Calculated properties

According to r2SCAN, Cs11La13N2Se6S17 (Pm) has a magnetic moment of 0.00 Bohr magnetons per atom.
At the r²SCAN+rVV10 level, tetragonal Sc2RbCsO4 (P4/nmm, tetragonal) shows a magnetic moment of 0.00 Bohr magnetons per atom.